Calculated properties

[a learned potential, on slabs that it relaxed and DFT didn't] KTaW₈Se₆S₁₂ [P6₃/mmc]: mean surface energy of the equilibrium shape, from slabs that a learned potential relaxed and DFT didn't = 0.35 J/m², share of the equilibrium shape on its main form of face, from slabs that a learned potential relaxed and DFT didn't = 78 %, flatness of the equilibrium shape, from slabs that a learned potential relaxed and DFT didn't = 7.86, elongation of the equilibrium shape, from slabs that a learned potential relaxed and DFT didn't = 1, sphericity of the equilibrium shape, from slabs that a learned potential relaxed and DFT didn't = 0.51
[a learned potential, on slabs that it relaxed and DFT didn't] LiNbO3-type FeScO₃ [R3c]: mean surface energy of the equilibrium shape, from slabs that a learned potential relaxed and DFT didn't = 1.66 J/m², share of the equilibrium shape on its main form of face, from slabs that a learned potential relaxed and DFT didn't = 46 %, flatness of the equilibrium shape, from slabs that a learned potential relaxed and DFT didn't = 1.03, elongation of the equilibrium shape, from slabs that a learned potential relaxed and DFT didn't = 1, sphericity of the equilibrium shape, from slabs that a learned potential relaxed and DFT didn't = 0.94
[a learned potential, on slabs that it relaxed and DFT didn't] Na₃CuTe₂ [I4₁32]: mean surface energy of the equilibrium shape, from slabs that a learned potential relaxed and DFT didn't = 0.31 J/m², share of the equilibrium shape on its main form of face, from slabs that a learned potential relaxed and DFT didn't = 51 %, flatness of the equilibrium shape, from slabs that a learned potential relaxed and DFT didn't = 1, elongation of the equilibrium shape, from slabs that a learned potential relaxed and DFT didn't = 1, sphericity of the equilibrium shape, from slabs that a learned potential relaxed and DFT didn't = 0.97
[a learned potential, on slabs that it relaxed and DFT didn't] KNaCaTaAs₃ [Pnma]: mean surface energy of the equilibrium shape, from slabs that a learned potential relaxed and DFT didn't = 0.56 J/m², share of the equilibrium shape on its main form of face, from slabs that a learned potential relaxed and DFT didn't = 27 %, flatness of the equilibrium shape, from slabs that a learned potential relaxed and DFT didn't = 1.77, elongation of the equilibrium shape, from slabs that a learned potential relaxed and DFT didn't = 1.18, sphericity of the equilibrium shape, from slabs that a learned potential relaxed and DFT didn't = 0.88
[a learned potential, on slabs that it relaxed and DFT didn't] CsDyRh4Ge4 [P4/mmm]: mean surface energy of the equilibrium shape, from slabs that a learned potential relaxed and DFT didn't = 0.84 J/m², share of the equilibrium shape on its main form of face, from slabs that a learned potential relaxed and DFT didn't = 54 %, flatness of the equilibrium shape, from slabs that a learned potential relaxed and DFT didn't = 2.81, elongation of the equilibrium shape, from slabs that a learned potential relaxed and DFT didn't = 1, sphericity of the equilibrium shape, from slabs that a learned potential relaxed and DFT didn't = 0.79
[a learned potential, on slabs that it relaxed and DFT didn't] NdFeSi [P4/nmm]: mean surface energy of the equilibrium shape, from slabs that a learned potential relaxed and DFT didn't = 1.29 J/m², share of the equilibrium shape on its main form of face, from slabs that a learned potential relaxed and DFT didn't = 48 %, flatness of the equilibrium shape, from slabs that a learned potential relaxed and DFT didn't = 2.01, elongation of the equilibrium shape, from slabs that a learned potential relaxed and DFT didn't = 1, sphericity of the equilibrium shape, from slabs that a learned potential relaxed and DFT didn't = 0.84
[a learned potential, on slabs that it relaxed and DFT didn't] La2BiTaO7 [C2221]: mean surface energy of the equilibrium shape, from slabs that a learned potential relaxed and DFT didn't = 0.96 J/m², share of the equilibrium shape on its main form of face, from slabs that a learned potential relaxed and DFT didn't = 40 %, flatness of the equilibrium shape, from slabs that a learned potential relaxed and DFT didn't = 1.01, elongation of the equilibrium shape, from slabs that a learned potential relaxed and DFT didn't = 1.19, sphericity of the equilibrium shape, from slabs that a learned potential relaxed and DFT didn't = 0.89
[a learned potential, on slabs that it relaxed and DFT didn't] Mg₃Si₂Te₆ [P3̄1c]: mean surface energy of the equilibrium shape, from slabs that a learned potential relaxed and DFT didn't = 0.46 J/m², share of the equilibrium shape on its main form of face, from slabs that a learned potential relaxed and DFT didn't = 41 %, flatness of the equilibrium shape, from slabs that a learned potential relaxed and DFT didn't = 1.1, elongation of the equilibrium shape, from slabs that a learned potential relaxed and DFT didn't = 1, sphericity of the equilibrium shape, from slabs that a learned potential relaxed and DFT didn't = 0.94
[a learned potential, on slabs that it relaxed and DFT didn't] BaSrPt2O6 [P21/c]: mean surface energy of the equilibrium shape, from slabs that a learned potential relaxed and DFT didn't = 0.89 J/m², share of the equilibrium shape on its main form of face, from slabs that a learned potential relaxed and DFT didn't = 28 %, flatness of the equilibrium shape, from slabs that a learned potential relaxed and DFT didn't = 1.08, elongation of the equilibrium shape, from slabs that a learned potential relaxed and DFT didn't = 3.01, sphericity of the equilibrium shape, from slabs that a learned potential relaxed and DFT didn't = 0.80
[a learned potential, on slabs that it relaxed and DFT didn't] Sr₃AlO₄F [I4/mcm], face: (0 0 1): mean surface energy of the equilibrium shape, from slabs that a learned potential relaxed and DFT didn't = 1.03 J/m², share of the equilibrium shape on its main form of face, from slabs that a learned potential relaxed and DFT didn't = 66 %, flatness of the equilibrium shape, from slabs that a learned potential relaxed and DFT didn't = 1, elongation of the equilibrium shape, from slabs that a learned potential relaxed and DFT didn't = 1.19, sphericity of the equilibrium shape, from slabs that a learned potential relaxed and DFT didn't = 0.91, share of the equilibrium shape on {001}, from slabs that a learned potential relaxed and DFT didn't = 0.00 %
[a learned potential, on slabs that it relaxed and DFT didn't] KNaRh₂Sn₅ [I4/mcm], face: (0 0 1): mean surface energy of the equilibrium shape, from slabs that a learned potential relaxed and DFT didn't = 0.66 J/m², share of the equilibrium shape on its main form of face, from slabs that a learned potential relaxed and DFT didn't = 31 %, flatness of the equilibrium shape, from slabs that a learned potential relaxed and DFT didn't = 1.14, elongation of the equilibrium shape, from slabs that a learned potential relaxed and DFT didn't = 1, sphericity of the equilibrium shape, from slabs that a learned potential relaxed and DFT didn't = 0.96, share of the equilibrium shape on {001}, from slabs that a learned potential relaxed and DFT didn't = 18 %
[a learned potential, on slabs that it relaxed and DFT didn't] KLa₄In₂N₃ [R3̄m]: mean surface energy of the equilibrium shape, from slabs that a learned potential relaxed and DFT didn't = 0.51 J/m², share of the equilibrium shape on its main form of face, from slabs that a learned potential relaxed and DFT didn't = 46 %, flatness of the equilibrium shape, from slabs that a learned potential relaxed and DFT didn't = 1.87, elongation of the equilibrium shape, from slabs that a learned potential relaxed and DFT didn't = 1, sphericity of the equilibrium shape, from slabs that a learned potential relaxed and DFT didn't = 0.84
[a learned potential, on slabs that it relaxed and DFT didn't] Cu₃Ge₅P₆ [I4̄3m]: mean surface energy of the equilibrium shape, from slabs that a learned potential relaxed and DFT didn't = 1.15 J/m², share of the equilibrium shape on its main form of face, from slabs that a learned potential relaxed and DFT didn't = 51 %, flatness of the equilibrium shape, from slabs that a learned potential relaxed and DFT didn't = 1, elongation of the equilibrium shape, from slabs that a learned potential relaxed and DFT didn't = 1, sphericity of the equilibrium shape, from slabs that a learned potential relaxed and DFT didn't = 0.98
[a learned potential, on slabs that it relaxed and DFT didn't] ZrSnO₄ [P2₁2₁2]: mean surface energy of the equilibrium shape, from slabs that a learned potential relaxed and DFT didn't = 1.68 J/m², share of the equilibrium shape on its main form of face, from slabs that a learned potential relaxed and DFT didn't = 47 %, flatness of the equilibrium shape, from slabs that a learned potential relaxed and DFT didn't = 1.1, elongation of the equilibrium shape, from slabs that a learned potential relaxed and DFT didn't = 1.07, sphericity of the equilibrium shape, from slabs that a learned potential relaxed and DFT didn't = 0.95
[a learned potential, on slabs that it relaxed and DFT didn't] Mg [P6̄m2]: mean surface energy of the equilibrium shape, from slabs that a learned potential relaxed and DFT didn't = 0.58 J/m², share of the equilibrium shape on its main form of face, from slabs that a learned potential relaxed and DFT didn't = 34 %, flatness of the equilibrium shape, from slabs that a learned potential relaxed and DFT didn't = 1.51, elongation of the equilibrium shape, from slabs that a learned potential relaxed and DFT didn't = 1, sphericity of the equilibrium shape, from slabs that a learned potential relaxed and DFT didn't = 0.91
[a learned potential, on slabs that it relaxed and DFT didn't] CoPdN [P4/mmm], face: (0 0 1): mean surface energy of the equilibrium shape, from slabs that a learned potential relaxed and DFT didn't = 1.64 J/m², share of the equilibrium shape on its main form of face, from slabs that a learned potential relaxed and DFT didn't = 40 %, flatness of the equilibrium shape, from slabs that a learned potential relaxed and DFT didn't = 1, elongation of the equilibrium shape, from slabs that a learned potential relaxed and DFT didn't = 1.24, sphericity of the equilibrium shape, from slabs that a learned potential relaxed and DFT didn't = 0.92, share of the equilibrium shape on {001}, from slabs that a learned potential relaxed and DFT didn't = 13 %